At the PBEsol level, marcasite-type NiAs2 (+1.2% uniaxial strain along [010]) shows a theoretical Eg of 0.00 eV. When unstrained NiAs2 (β, rammelsbergite, marcasite type, Pnnm) is measured, the band gap is 0.05 eV (ceramic, approximate thermal gap from 400-500 K data, sintered sample, resistivity versus temperature).